Simulation summary

Within PBE, Ge3 O8 Zr1 (space group Pm) is found to have a mass density of 4.011 g/cc, a mean nearest-neighbour (NN) spacing of 1.822 Å, a cell length a of 5.495 Å, a lattice parameter b of 3.845 Å, a lattice constant c of 8.565 Å and a cell angle beta (conventional cell) of 90.19 deg.

Bi1 Zn3 (space group I4/mmm) was studied in r2SCAN, where its mass density equals 8.521 g/cc, its mean nearest-neighbour (NN) spacing equals 3.028 Å, its cell length a equals 4.305 Å, its lattice constant c equals 8.521 Å and its Bi-site bond length averaged over the 12 nearest neighbours equals 3.034 Å.

Ag1 Br1 Cl1 Li1 (space group P3m1) was studied in PBEsol, where its mass density equals 3.858 g/cc, its mean nearest-neighbour (NN) spacing equals 2.439 Å, its cell length a equals 4.159 Å, its lattice constant c equals 6.614 Å and its Li-site bond length averaged over the 4 nearest neighbours equals 2.476 Å.

C1 Na2 S1 V1 (space group P$\bar{6}$m2) was studied in PBEsol, where its mass density equals 2.449 g/cc, its mean nearest-neighbour (NN) spacing equals 2.371 Å, its cell length a equals 3.359 Å, its lattice constant c equals 9.783 Å and its Na-site bond length averaged over the 4 nearest neighbours equals 2.762 Å.

Zr4CN3 (space group Cmmm) was studied in r2SCAN, where its mass density equals 7.054 g/cc, its mean nearest-neighbour (NN) spacing equals 2.300 Å, its cell length a equals 6.537 Å, its lattice parameter b equals 9.236 Å, its lattice constant c equals 3.267 Å and its Zr-site bond length averaged over the 6 nearest neighbours equals 2.310 Å.

O5 V2 (space group Cm) was studied in r2SCAN, where its mass density equals 3.572 g/cc, its mean nearest-neighbour (NN) spacing equals 1.729 Å, its cell length a equals 12.26 Å, its lattice parameter b equals 6.958 Å, its lattice constant c equals 6.572 Å and its cell angle beta (conventional cell) equals 115.2 deg. When O5 V2 (rhombic, Pmmn) is measured, the density is 3.357 g/cm³ (291 K).

Re1 Se4 Sn1 (space group P3m1) was studied in rev-vdW-DF2, where its mass density equals 7.297 g/cc, its mean nearest-neighbour (NN) spacing equals 2.631 Å, its cell length a equals 3.691 Å, its lattice constant c equals 11.97 Å and its Se-site bond length averaged over the 3 nearest neighbours equals 2.632 Å.

Cs2 Cu1 F6 (space group Fm$\bar{3}$m) (-3% (001) biaxial strain) was studied in PBEsol, where its mass density equals 4.314 g/cc and its mean nearest-neighbour (NN) spacing equals 2.109 Å.

Ag2 Au2 Pd1 Sb1 (space group P$\bar{4}$m2) was studied in LDA, where its mass density equals 11.64 g/cc, its mean nearest-neighbour (NN) spacing equals 2.699 Å, its cell length a equals 4.117 Å, its lattice constant c equals 7.051 Å and its Ag-site bond length averaged over the 4 nearest neighbours equals 2.710 Å.

Within r2SCAN, N2 Ta1 V1 (space group P3m1) is found to have a mass density of 9.475 g/cc, a mean nearest-neighbour (NN) spacing of 2.012 Å, a cell length a of 3.532 Å, a lattice constant c of 12.65 Å and a V-site bond length averaged over the 4 nearest neighbours of 2.032 Å.

Ge1 Pd4 Si3 (space group R3) was studied in PBE, where its mass density equals 8.076 g/cc, its mean nearest-neighbour (NN) spacing equals 2.571 Å, its cell length a equals 6.877 Å, its lattice constant c equals 8.775 Å and its Pd-site bond length averaged over the 13 nearest neighbours equals 2.830 Å.

Within PBE, cubic perovskite SrCoO3 (space group Pm-3m) (-2.4% biaxial strain in the (001) plane) is found to have a mass density of 5.836 g/cc, a mean nearest-neighbour (NN) spacing of 2.047 Å, a minimum first-shell coordination distance d$_{min}$ of Sr of 2.644 Å, a largest Sr–ligand distance in the first coordination shell of 2.723 Å and a (001) out-of-plane strain of 3.301 %. Measurements on unstrained SrCoO3 (perovskite, Pm-3m) find a density of 5.605 g/cm³ (from unit-cell volume).